First-principles data

| crystal | space group | theory | result |
|---|---|---|---|
| tetragonal InScN2 | P4/mmm, no. 123 | PET-MAD-S 1.6 (machine-learned potential) | lowest zone-centre optic mode frequency (negative when imaginary) 169.5 cm⁻¹ |
| rhombohedral AuNi3 | R-3m, no. 166 | PBEsol | near-Fermi-level density of states (DOS, window half-width ≈ 0.2 eV) 1.491 states/eV per atom; Fermi-surface average of vF 2.336 10⁵ m/s; spin polarization near the Fermi level -76.03 %; largest on-site spin moment 0.722 μB |